Calculated properties

PET-OMat-S (machine-learned potential) run on Au₅Zn₄Si [P4/mmm] finished: volume = 16.4 Å³ per atom
DFT-PBEsol run on CaTiSeO6 [P312] finished: mean electron mass = 0.67 electron masses